{"formula": "Sn2Pt2Se5S3", "case": "free-standing 2D crystal", "xc": "HSE06@PBE", "remark": "doubtful: the reference from which the result counts may be unsound", "ionisation energy [eV]": 5.81}
{"formula": "NiAs-type VP", "sg": "P63/mmc", "case": "(10-10) surface, 10.7 Å film", "xc": "WC", "remark": "doubtful: it includes the strain energy of another functional's geometry", "surface energy [J/m2]": 1.86}